{"compound": "bond scission of adsorbed CH2C(O)CHCO that gives CHC(O)CHCO* and H* on cobalt (0001)", "method": "r2SCAN+rVV10//rev-vdW-DF2", "remark": "not checked against measurements", "reaction energy for separately adsorbed reactants and products [eV]": 0.56}